DFT (r2SCAN) run on La3Tl5 (Cmcm), r2SCAN structure, axes b < a < c finished: mean Fermi velocity vF = 3.53 ×10⁵ m/s